Relaxed structures from a DFT study of Ir on Mg's site in Mg3CdTe4 (P-43m)

They can include metastable forms and reference structures, such as a clean host or a free molecule. Learned potentials proposed many of the starting structures, and made any amorphous part.

A periodic cell (Cd6IrMg17Te24, charge +1, net moment 2 μB), relaxed in DD-RSH-CAM:
48
Lattice="6.4584 -6.4584 6.4584 6.4584 -6.4584 -6.4584 6.4584 12.9167 0" pbc="T T T"
Cd 12.871 6.484 -6.373
Te 11.342 -1.645 -4.799
Te 8.086 1.677 -4.801
Te 11.292 4.774 -4.797
Te 8.042 -4.794 -4.58
Mg 9.76 0.059 -3.313
Mg 9.621 6.395 -3.311
Mg 9.765 -6.546 -3.166
Ir 6.461 -3.233 -3.219
Mg 12.98 3.201 -3.228
Te 4.874 -4.783 -1.863
Te 8.043 -1.677 -1.865
Te 14.576 -1.637 -1.659
Te 11.292 -11.251 -1.593
Te 8.165 -8.151 -1.584
Te 11.338 -4.888 -1.608
Te 11.299 1.639 -1.647
Te 4.762 1.688 -1.582
Te 8.081 4.809 -1.649
Cd 6.476 -6.455 -0.085
Mg 9.668 -3.272 -0.098
Mg 3.25 -3.194 -0.096
Cd 6.447 -0.01 -0.082
Mg 16.15 -3.234 -0.02
Cd 12.91 -0.03 -0.021
Mg 9.69 3.225 -0.018
Cd 6.474 6.475 -0.02
Cd 12.968 -6.499 0.086
Mg 16.184 3.187 0.121
Mg 3.198 3.264 0.119
Te 8.077 -4.811 1.579
Te 4.843 -1.655 1.581
Te 11.221 -1.668 1.572
Te 8.111 1.575 1.583
Te 11.269 4.88 1.58
Te 8.157 8.12 1.575
Te 14.496 1.637 1.658
Te 11.337 -8.129 1.888
Mg 6.46 -3.233 3.225
Mg 12.857 -3.208 3.225
Mg 9.681 -0.04 3.229
Mg 6.512 3.174 3.226
Mg 12.865 3.276 3.223
Mg 9.7 6.493 3.229
Mg 9.613 -6.373 3.3
Te 8.04 -8.038 4.847
Te 11.266 1.626 4.801
Te 8.089 -1.673 4.863

A periodic cell (Cd6IrMg17Te24, net moment 3 μB), relaxed in DD-RSH-CAM:
48
Lattice="6.4584 -6.4584 6.4584 6.4584 -6.4584 -6.4584 6.4584 12.9167 0" pbc="T T T"
Cd 6.45 -6.445 -6.447
Te 8.027 -4.776 -4.767
Te 11.283 -1.646 -4.827
Te 8.076 1.635 -4.821
Te 11.278 4.809 -4.822
Mg 9.657 -0.029 -3.25
Mg 9.653 -6.456 -3.221
Ir 6.448 -3.237 -3.234
Mg 12.918 3.209 -3.236
Mg 9.699 6.472 -3.25
Te 4.87 -4.771 -1.699
Te 8.027 -1.703 -1.7
Te 14.549 -1.653 -1.651
Te 11.259 1.612 -1.66
Te 8.097 4.827 -1.662
Te 11.275 -4.844 -1.635
Te 4.798 1.647 -1.624
Te 14.557 4.794 -1.627
Cd 6.451 -6.452 -0.032
Cd 12.908 -6.489 0.013
Mg 9.652 -3.257 -0.026
Mg 3.243 -3.218 -0.028
Mg 16.136 -3.238 0
Cd 6.445 -0.028 -0.032
Cd 12.903 -0.017 -0.017
Mg 3.197 3.234 0.022
Mg 9.677 3.219 -0.025
Mg 16.158 3.209 0.022
Cd 6.457 6.454 -0.017
Te 8.093 -4.846 1.638
Te 11.25 -1.655 1.609
Te 4.8 -1.629 1.639
Te 8.086 1.617 1.607
Te 14.531 1.629 1.633
Te 11.266 4.824 1.606
Te 8.105 8.097 1.609
Te 11.326 -8.157 1.694
Mg 9.7 -6.475 3.237
Mg 6.447 -3.237 3.217
Mg 12.891 -3.226 3.224
Mg 9.678 -0.009 3.213
Mg 6.455 3.202 3.218
Mg 12.897 3.238 3.218
Mg 9.677 6.452 3.213
Te 8.088 -1.646 4.81
Te 11.265 1.632 4.809
Te 14.539 4.827 4.82
Te 11.268 8.088 4.811

A periodic cell (Cd6IrMg17Te24, charge -1, net moment 2 μB), relaxed in DD-RSH-CAM:
48
Lattice="6.4584 -6.4584 6.4584 6.4584 -6.4584 -6.4584 6.4584 12.9167 0" pbc="T T T"
Cd 6.535 -6.366 -6.379
Te 11.305 4.803 -4.853
Te 11.295 -1.635 -4.832
Te 7.98 -4.686 -4.662
Mg 9.658 -6.41 -3.284
Mg 9.731 0.067 -3.273
Mg 9.65 6.386 -3.272
Mg 12.974 3.266 -3.23
Ir 6.459 -3.236 -2.938
Te 8.16 -1.583 -1.74
Te 14.558 -1.632 -1.659
Te 8.064 4.768 -1.652
Te 11.218 8.032 -1.734
Te 8.164 -8.097 -1.617
Te 11.298 -4.859 -1.626
Te 4.76 1.631 -1.614
Te 11.316 1.68 -1.649
Cd 6.431 -6.428 -0.085
Mg 3.27 -3.244 -0.075
Mg 9.65 -3.221 -0.077
Cd 6.494 -0.043 -0.087
Mg 16.148 -3.233 -0.019
Cd 12.905 -0.008 -0.008
Mg 9.69 3.225 0.007
Cd 6.478 6.455 -0.011
Mg 9.768 -9.666 0.073
Cd 12.846 -6.56 0.08
Mg 3.154 3.203 0.071
Te 8.099 -4.835 1.598
Te 14.532 -4.809 1.605
Te 11.26 -1.658 1.614
Te 4.821 -1.63 1.599
Te 8.087 1.625 1.622
Te 14.543 1.63 1.627
Te 11.292 4.827 1.624
Te 8.12 8.108 1.614
Te 11.399 -8.236 1.801
Mg 9.721 -6.509 3.175
Mg 12.861 -3.274 3.228
Mg 6.461 -3.232 3.201
Mg 9.67 -0.022 3.218
Mg 6.452 3.208 3.231
Mg 12.926 3.244 3.233
Mg 9.71 6.475 3.22
Te 8.084 -8.065 4.83
Te 4.837 -4.817 4.826
Te 8.085 -1.647 4.825
Te 11.279 1.623 4.801

A periodic cell (Cd6IrMg17Te24, charge -2, net moment 1 μB), relaxed in DD-RSH-CAM:
48
Lattice="6.4584 -6.4584 6.4584 6.4584 -6.4584 -6.4584 6.4584 12.9167 0" pbc="T T T"
Te 8.039 -4.77 -4.787
Te 11.267 -1.639 -4.82
Te 11.31 4.816 -4.842
Mg 9.654 -6.425 -3.309
Ir 6.597 -3.347 -3.157
Mg 12.884 -3.24 -3.208
Mg 9.638 -0.019 -3.198
Mg 12.956 3.262 -3.215
Mg 9.746 6.466 -3.202
Te 4.858 -4.737 -1.77
Te 8.007 -1.664 -1.755
Te 11.285 1.657 -1.65
Te 8.085 4.793 -1.661
Te 8.152 -8.097 -1.614
Te 11.264 -4.843 -1.626
Te 14.562 -1.64 -1.643
Te 4.808 1.625 -1.65
Cd 6.404 -6.37 -0.133
Mg 3.305 -3.27 -0.065
Mg 9.587 -3.184 -0.103
Cd 6.53 -0.04 -0.067
Mg 16.16 -3.239 0.008
Cd 0.13 0.014 0.01
Cd 12.9 -0.005 -0.002
Mg 3.184 3.169 0.026
Mg 9.69 3.236 0.012
Cd 6.475 6.435 0.011
Mg 9.797 -9.642 0.075
Cd 12.79 -6.573 0.084
Te 8.109 -4.847 1.604
Te 14.543 -4.838 1.597
Te 11.25 -1.659 1.61
Te 4.84 -1.64 1.615
Te 14.577 1.605 1.612
Te 11.307 4.836 1.614
Te 8.111 8.101 1.633
Te 8.094 1.659 1.66
Te 11.44 -8.281 1.817
Mg 9.769 -6.532 3.14
Mg 12.894 -3.271 3.205
Mg 6.473 -3.247 3.2
Mg 9.669 -0.021 3.232
Mg 12.945 3.215 3.192
Mg 9.716 6.468 3.227
Te 4.846 -4.834 4.829
Te 8.081 -1.64 4.83
Te 11.296 1.624 4.807
Te 14.587 4.784 4.769

A periodic cell (Cd6IrMg17Te24, charge -3), relaxed in DD-RSH-CAM with forces of up to 0.18 eV/Å left:
48
Lattice="6.4584 -6.4584 6.4584 6.4584 -6.4584 -6.4584 6.4584 12.9167 0" pbc="T T T"
Te 11.317 4.842 -4.867
Te 11.237 -1.638 -4.844
Te 7.977 -4.701 -4.728
Mg 9.598 -6.396 -3.336
Ir 6.5 -3.264 -3.239
Mg 12.87 -3.21 -3.234
Mg 9.573 -0.077 -3.168
Mg 6.468 3.167 -3.231
Mg 12.93 3.27 -3.23
Mg 9.825 6.518 -3.166
Te 4.986 -4.699 -1.779
Te 7.967 -1.783 -1.777
Te 11.221 -4.783 -1.681
Te 1.721 -1.699 -1.688
Te 11.273 1.636 -1.658
Te 8.122 4.806 -1.66
Te 8.107 -8.082 -1.636
Te 14.552 -1.642 -1.63
Te 4.831 1.599 -1.646
Mg 3.365 -3.314 -0.074
Mg 9.575 -3.171 -0.07
Cd 6.575 -0.099 -0.085
Cd 12.816 6.529 -0.076
Mg 9.791 -9.585 0.036
Cd 12.707 -6.542 0.014
Mg 16.153 -3.242 0.036
Cd 0.209 0.048 0
Cd 12.914 0.017 0.021
Mg 3.152 3.119 0.018
Mg 9.697 3.222 0.02
Cd 6.478 6.419 0.018
Te 8.107 -4.853 1.628
Te 14.531 -4.867 1.59
Te 11.283 -1.658 1.643
Te 4.83 -1.631 1.627
Te 14.618 1.617 1.617
Te 8.111 8.096 1.638
Te 8.092 1.659 1.67
Te 11.297 4.782 1.679
Te 11.449 -8.27 1.764
Mg 9.802 -6.549 3.106
Mg 6.469 -3.24 3.195
Mg 9.672 -0.025 3.242
Mg 12.982 3.188 3.226
Mg 9.716 6.469 3.247
Te 4.85 -4.833 4.834
Te 8.079 -1.637 4.831
Te 11.297 1.62 4.827

A periodic cell (Cd6IrMg17Te24, charge +1), relaxed in DD-RSH-CAM with forces of up to 0.17 eV/Å left:
48
Lattice="6.4584 -6.4584 6.4584 6.4584 -6.4584 -6.4584 6.4584 12.9167 0" pbc="T T T"
Cd 6.425 -6.396 -6.314
Te 8.08 1.644 -4.779
Te 11.27 4.799 -4.776
Te 8.191 -4.874 -4.542
Ir 6.455 -3.246 -3.569
Mg 9.667 -0.067 -3.298
Mg 9.686 6.515 -3.295
Mg 12.934 3.166 -3.239
Mg 9.84 -6.619 -3.119
Te 5.01 -4.551 -1.915
Te 7.884 -1.919 -1.919
Te 14.567 -1.653 -1.663
Te 11.235 1.574 -1.673
Te 8.117 4.867 -1.676
Te 11.269 -11.249 -1.552
Te 11.366 -4.913 -1.583
Te 4.792 1.681 -1.605
Te 14.569 4.764 -1.608
Cd 6.459 -6.388 -0.145
Mg 9.65 -3.327 -0.101
Mg 3.243 -3.147 -0.101
Cd 6.442 -0.089 -0.144
Mg 16.134 -3.238 0.004
Cd 12.885 -0.047 -0.029
Mg 9.676 3.222 -0.04
Cd 6.471 6.486 -0.028
Mg 3.24 3.234 0.107
Mg 16.119 3.215 0.112
Cd 12.925 -6.549 0.153
Te 8.093 1.535 1.533
Te 11.259 4.912 1.532
Te 8.029 -4.795 1.592
Te 4.871 -1.685 1.591
Te 11.187 -1.684 1.562
Te 8.165 8.128 1.565
Te 14.459 1.641 1.655
Te 4.895 4.802 1.658
Te 11.172 -8.069 1.938
Mg 12.876 -3.181 3.215
Mg 9.653 -0.045 3.232
Mg 6.519 3.139 3.21
Mg 12.83 3.3 3.206
Mg 9.698 6.49 3.233
Mg 9.52 -6.314 3.346
Mg 6.449 -3.24 3.269
Te 11.245 1.634 4.797
Te 8.083 -1.682 4.905
Te 14.446 4.892 4.868
